At the PBEsol level, β-quartz GeO2 (remark: doubtful) shows a directionally averaged hole effective mass (harmonic mean) of 3.528 mₑ. According to PBEsol, Li2Nb2O3S3 (R3) has a directionally averaged hole effective mass (harmonic mean) of 0.529 mₑ. According to LAK, Mg3CdZn2O6 (Cm) (ε_biax = +2% in the (001) plane) (remark: doubtful) has a directionally averaged hole effective mass (harmonic mean) of 1.113 mₑ. According to PBEsol, MgGeAs2 (Pna21) has a directionally averaged hole effective mass (harmonic mean) of 0.174 mₑ.